DFT results

We ran r²SCAN on monoclinic Au₆AgMg₃ (P2₁/m) and found that its theoretical energy gap is 0.00 eV.